First-principles data

formula	system	theory	remark	onset of the O K-edge absorption (where the cross-section reaches 0.25 Mb) [eV]	centroid of the O K-edge absorption (over 528 to 548 eV) [eV]	peak energy of the O K-edge absorption (1st of 5 peaks) [eV]	peak energy of the O K-edge absorption (2nd of 5 peaks) [eV]	peak energy of the O K-edge absorption (3rd of 5 peaks) [eV]	peak energy of the O K-edge absorption (4th of 5 peaks) [eV]
amorphous In-Zn oxide (In:Zn = 2:1)	O atom (neighbours Zn at 2.03 Å (which has 4 O), Zn at 2.08 Å (4 O), In at 2.09 Å (5 O), In at 2.17 Å (5 O); 3.36 Å from the defect) at an O vacancy (charge +2; the missing O was bonded to 3 In; nearest metals In at 2.0 Å, In at 2.3 Å, Zn at 3.3 Å, In at 3.3 Å and In at 3.6 Å), 1 eV broadening, energy scale calibrated to ZnO's measured peak	LAK with a full core hole on r2SCAN geometries	such values missed their lab check; a learned potential made the glass; the structure isn't a minimum in HSE06; includes a lasting rearrangement of the glass	531.25	538.41	533.1	536.3	538.4	542.9